formula & space group & system & measured & theory & result \\
\hline
tantalum nitride & P6₃/mmc, no. 194 & - & TaN (hcp): Young's modulus = 575.6 GPa & r2SCAN & DOS within ~0.2 eV of EF 0.240 states/eV per atom; VRH shear modulus G 206.9 GPa; Young's modulus (Voigt–Reuss–Hill average) 518.0 GPa; C11 546.0 GPa; C12 296.9 GPa; C13 156.1 GPa \\
Ge₃C & P2/m, no. 10 & - & - & LDA & DOS within ~0.2 eV of EF 0.143 states/eV per atom \\
ordered AlP₀.₅As₀.₅ & P4̄m2, no. 115 & using the Ga₂PAs cell parameters & - & B3PW91 & theoretical electronic band gap 2.6 eV \\
Cu2CdTiTe4 & I-42m & - & - & PET-OMat-S (machine-learned potential) & min. optical phonon freq. at Γ (imag. as negative) 41.83 cm^-1 \\
Ti₂PtNiSi₄ & Pm, no. 6 & - & - & PBE & DOS within ~0.2 eV of EF 0.428 states/eV per atom \\
rock salt lead selenide & - & - & smallest direct gap = 0.29 eV (rocksalt, 300 K) & GW (G0W0@PBE) & theoretical direct band gap 0.442 eV \\
Co₂ZrSi₂ & I4/mmm, no. 139 & -1.5% uniaxial deformation along [110] & - & SevenNet-0 (machine-learned potential) & E(ε) − E(0) 1.627 meV/atom; axial stress under uniaxial loading (tensile positive) -2.614 GPa \\
ordered In₀.₅Ga₀.₅N & P3m1, no. 156 & (112̄0) in-plane biaxial strain of -1.5% & - & PBE & perpendicular strain ε⊥ along the (112̄0) normal 1.207 % \\